First-principles data

With r2SCAN, we obtain for ordered MnGa₀.₅Al₀.₅ in P4/mmm a magnetization M of 1.65 Bohr magnetons per atom.
With MACE-MPA-0 (machine-learned potential), we obtain for Ba2GdSbO6 in P4/mmm (P4/mmm order with 67% unlike pairs) a total-energy difference E − E(ordered Fm3̄m) of 74.79 meV atom⁻¹.
With PBEsol+DMFT, we obtain for Br₄C₆O₆Ru₂ in C2/m (pressure: 8 GPa) a largest lasting magnetic moment of any d shell in the paramagnetic regime of 0.000 Bohr magnetons and a largest instantaneous d-shell magnetic moment of 1.409 Bohr magnetons.
Calculations on weberite-type La₃NbO₇ in Pnma (biaxial ε∥ = +1.2%, (100) plane) with r2SCAN yield a lowest zone-centre optic mode frequency (negative when imaginary) of 45.18 cm-1, a mean clamped-ion dielectric constant of 4.554 and a directionally averaged long-wavelength refractive index of 2.134.
With PBEsol, we obtain for Ru2Hf2C3 in C2/m a density of states N(E) averaged over approximately EF ± 0.2 eV of 0.509 states/eV per atom.
Calculations on Nb₃SnTe₆ in P6₃22 with r2SCAN yield an average volume per atom of 29.5 A^3/atom.
Calculations on Cd₄S₂SeTe in P3m1 (under uniaxial strain of -3% in the [0001] direction) with Stillinger-Weber (force field) yield an average volume per atom of 27.2 A^3/atom.
With PET-OMat-S (machine-learned potential), we obtain for Ru₄Sc₃V in R3̄m a K0 of 159 GPa.
Calculations on anatase O₂Ti in I4₁/amd with GFN1-xTB (tight binding) (remark: doubtful) yield an electron effective mass of 1.04 m0. Experiment gives O2Ti (I41/amd) an electron mass of 1 m_e (anatase, smallest effective mass, slightly oxygen-deficient).
With EAM (force field), we obtain for Co₈FePt₃ in P2/m an average volume per atom of 11.9 A^3/atom.
With HSE06, we obtain for Hf5Zn2Al in I4/mmm a K0 of 106 GPa.
Calculations on AgK₂LiO₄Pb in Cm (in the K₂NaLiPbO₄ lattice) with HSE06 yield a theoretical min. direct gap of 1.597 eV.
With RPA@r²SCAN, we obtain for InTaO4 in P21212 a total-energy difference E − E(ordered P2/c) of 78.80 meV atom⁻¹.
Calculations on Ag₁₂AuGa₃ in Fmm2 with PET-MAD-S 1.6 (machine-learned potential) yield a lowest zone-centre optic mode frequency (negative when imaginary) of 55.09 cm-1.
With r2SCAN, we obtain for Bi₄Hg₃La₃ in I4̄3d an average volume per atom of 30.7 A^3/atom.
With SevenNet-0 (machine-learned potential), we obtain for Ag₂CdGa₂S₈Zn₃ in P1 ([010] axis strained by +3%, remaining dimensions unchanged) an elastic strain energy of 5.189 meV atom⁻¹ and a uniaxial stress (tension positive) of 2.482 GPa.
With PET-OMat-S (machine-learned potential), we obtain for BMg₃N₃ in P4/mmm a lowest zone-centre optic mode frequency (negative when imaginary) of 147.2 cm-1.
Calculations on Cl₆GaInMn in P312 (FM) with r²SCANh yield a maximum local spin moment of 4.535 Bohr magnetons.
Calculations on AgCu₂O₁₀S₂ in C2/m (pressure: 5 GPa) with r2SCAN yield a relative volume variation of -8.231 %.
With PBEsol, we obtain for Co₃Ni₃PtRu in Fmmm an average volume per atom of 11.4 A^3/atom.
Calculations on Nb2SnO6 in C2/c with PBEsol yield a formation energy of -2.49 eV per atom.
With PBEsol, we obtain for MnNaO₅P in P1̄ (shear strain of +1.5% between the [001] and [010] directions) a magnetization M of 0.00 Bohr magnetons per atom.
Calculations on Fe₃V in Pm3̄m with PBEsol (remark: doubtful) yield a stiffness matrix element C12 of 208.7 GPa, a stiffness matrix element C44 of 168.3 GPa, a maximum local spin moment of 1.074 Bohr magnetons, a Poisson's ratio (Voigt–Reuss–Hill average) of 0.309, an isotropic aggregate VP of 6.769 km s⁻¹ and a polycrystalline transverse sound velocity of 3.556 km s⁻¹.
Calculations on Al₅Mn₂Mo in I4/mmm (under uniaxial strain of -3% in the [100] direction) with PBEsol yield a density of states N(E) averaged over approximately EF ± 0.2 eV of 0.569 states/eV per atom, a spin polarization around the Fermi energy of -3.35 %, a maximum local spin moment of 2.073 Bohr magnetons, an elastic strain energy of 4.359 meV atom⁻¹ and a uniaxial stress (tension positive) of -3.419 GPa.